r2SCAN gives a lead-for-tantalum substitution (PbTa) in IrTaSi (Pnma, No. 62) (1 in 8) a density of states within about 0.4 eV of the Fermi energy of 0.352 states/eV per atom. PBEsol+SOC predicts that an arsenic-for-phosphorus substitution (AsP) (4-fold site) in CuUP2 (I4/mmm, No. 139) (25% As) (remark: doubtful) has a density of states within about 0.4 eV of the Fermi energy of 1.273 states/eV per atom, a net magnetic moment of the simulation cell (spin only) of 2.168 μB, a largest local spin magnetic moment μ_spin of 1.074 μB and a largest single-atom μ_orb (magnitude) of 1.357 μB. GAM gives TiAl2Cu2 (R-3m) a density of states within about 0.4 eV of the Fermi energy of 0.670 states/eV per atom. AM05 predicts that a tin-for-chromium substitution (SnCr) (site 1 of 2) in CrTiN2 (P-3m1, No. 164) (1 in 12) (remark: not the ground state) has a density of states within about 0.4 eV of the Fermi energy of 0.573 states/eV per atom, a spin polarization near EF of 35.35 %, a net magnetic moment of the simulation cell (spin only) of 27.68 μB and a largest local spin magnetic moment μ_spin of 2.621 μB.